We ran r2SCAN+rVV10 on the reaction Si-Si + HCl → Si-Cl + H-Si of one molecule with one Si-Si bond in SiOₓ (amorphous, x = 1.75, cell formula Si40O70) (at a 2.38 Å bond chosen as representative, where the Si under attack is bound to 3 O and 1 Si and the departing Si to 3 O and 1 Si, the latter's back bonds at 107°, 108° and 118° to the bond) (remark: this method missed its lab check on reaction energies; the glass is a bond-switching model) and found that its ΔG_rxn (25 °C, each gas at 1 bar) is 0.70 eV, its ΔG_rxn (400 °C, each gas at 1 bar) is 1.32 eV and its ΔG_rxn (900 °C, each gas at 1 bar) is 2.13 eV.

We ran PBEsol on an α-In2Se3-type single layer of AlInS2Se whose five atomic planes run S, Al, Se, In, S from the bottom up (top-tetrahedral reversed form strained to the lattice of the bottom-tetrahedral polar form) (remark: not checked against measurements) and found that its valence band edge E_v relative to the vacuum above the top surface is -5.474 eV and its E_CBM w.r.t. the vacuum above the top surface is -4.084 eV.

When an In atom (bonded to 5 O at 2.12 to 2.22 Å) in amorphous In-Ga-Zn-O (In:Ga:Zn = 4:1:1) (defect-free, melt-quenched sample 7) is calculated with r2SCAN with semicore states (remark: such values missed their lab check, which had only other elements; a learned potential made the glass), the nuclear quadrupole interaction constant C_Q(¹¹⁵In) is 134 MHz.

We ran HSE06 on r2SCAN geometries on an In atom (bonded to 5 O and 1 H; to 6 O without the defect; 1.89 Å from the defect) at interstitial H (charge -1; as H on metal; nearest metals In at 1.8 Å, In at 1.9 Å, In at 3.0 Å, In at 3.5 Å and Zn at 3.6 Å) in amorphous indium-zinc oxide (5:1 In:Zn) (remark: such values missed their lab check, which had only other elements; a learned potential made the glass; usually not the lowest form at this charge; the sign means little, as η is near 1) and found that its nuclear quadrupole interaction constant C_Q(¹¹⁵In) is -214 MHz.

When Er on Sc's site in ScAl7N8 (Cm) (an ordered alloy, with the pure elements as reservoirs) is calculated with r2SCAN with HSE06 band edges (remark: the guest's 4f shell is frozen; not checked against measurements), the formation energy with the Fermi level at midgap is 1.29 eV and the equilibrium charge state for a mid-gap Fermi level is 0.00 e.

When an In atom (bonded to 6 O; to 5 O without the defect; 3.69 Å from the defect) at an O vacancy holding two H (charge 0; as two H on metals; the missing O was bonded to 1 In and 2 Ga; nearest metals Ga at 2.0 Å, Ga at 2.2 Å, In at 2.3 Å, Ga at 2.8 Å and Ga at 3.5 Å) in amorphous indium-gallium oxide (1:2 In:Ga) is calculated with HSE06 on r2SCAN geometries (remark: such values missed their lab check, which had only other elements; a learned potential made the glass), the nuclear quadrupole interaction constant C_Q(¹¹⁵In) is 301 MHz.

We ran r2SCAN-D4/SMD//B3LYP-D4 on the aqueous cleavage of the Si-Ge bond of Si(GeH3)(OH)2-GeH3 (a cluster model of SiGe) by OH⁻ (2 further explicit waters, etchant at 1 mol/L, associative path) (remark: this method missed its lab check) and found that its Gibbs free energy of association of the separated reactants into the reactant complex at 25 °C is -30.9 kJ/mol, its activation free energy from the separated reactants to the first transition state (Si–O bond formation) at 25 °C is 24.8 kJ/mol, its G(first intermediate, adduct) − G(separated reactants) at 25 °C is -12.2 kJ/mol, its G_rel of intermediate 2 after bond scission and attachment of a new group to the center (25 °C, reference: separated reactants) is -50.7 kJ/mol, its G(TS3, H transfer) − G(isolated reactants) at 25 °C is -51.5 kJ/mol and its free energy of the product complex with respect to the isolated reactants at 25 °C is -118.1 kJ/mol.

When the close-packed A-step edge (square microfacet) on the (111) face of Cu (No. 225) (not reconstructed, height of one monolayer) is calculated with PBEsol (remark: not checked against measurements; not resolved from the numerical error), the step-step repulsion strength A (energy per length A/w² at step spacing w) is 5 meV Å.

When the Al_Zr–Va_O center in ordered Hf0.5Zr0.5O2 (No. 7) (polar orthorhombic phase, Hf and Zr in alternate (001) planes, charge 0, spin 1/2, on the O site with 2 Hf and 2 Zr at a mean 2.19 Å, about C1 symmetry, nucleus: O with 2 Hf at 2.11 to 2.19 Å and 2 Zr at 2.19 to 2.36 Å, 4.11 Å from the atom with the most spin) is calculated with HSE06 (remark: the sign means little, as η is near 1), the quadrupolar coupling constant χ of oxygen-17 is 1.27 MHz and the η is 0.98.

When the Ca_Ga–Ga_i center in GaN (gallium nitride) (charge +2, atom: Ca with 6 N at 2.09 to 2.65 Å and 5 Ga at 2.48 to 2.63 Å, part of the defect) is calculated with PBEsol ΔSCF on r2SCAN geometries (remark: such values missed their lab check, which had only other elements), the Ca 2p core-level binding energy shift relative to substitutional Ca on the Ga site in charge state -1 is 1.20 eV.

When the band of the O-H stretch of OH bonded to Si (one mode per cell) at the reacting site after the step O-HfCl3* + iPrOH → O-HfCl2(OiPr)* + HCl (earlier: HfCl4 binds at O-H and loses Cl as HCl) on α-cristobalite SiO2(101) surface with 4.9 single silanol groups per nm² (1.6 nm² surface cell) is calculated with PBEsol (remark: another conformer than in r2SCAN+rVV10; the product may have lower forms), the mean internuclear distance r of the bonds taking part in the stretch is 0.977 angstrom.

We ran B3LYP-D4/C-PCM with 12 explicit outer waters on the aqueous species Mn(C6H5O7)(OH)(H2O)4²⁻ (octahedral, sextet, ligand bound by 1 carboxyl O, protonated at alcohol O; ligand, in any protonation state: citrate) and found that its mean Mn–O_carboxyl distance is 2.187 angstrom, its Mn–O(H) bond length (avg.) is 2.109 angstrom, its mean Mn–O(water) bond distance is 2.272 angstrom, its hydrogen-bond number N_HB (donor: solute, acceptor: outer waters) is 5 and its hydrogen-bond number N_HB (donor: outer waters, acceptor: solute) is 11.